Calculated properties

Within r²SCAN, the strontium indium germanide Sr$_6$InGe$_2$ [Immm, orthorhombic] is found to have a V/N of 36.8 Å^3/atom. intermetallic Pd$_3$PtAu$_4$ [I4/mmm, tetragonal] was studied in r²SCAN, where its V/N equals 16.2 Å^3/atom.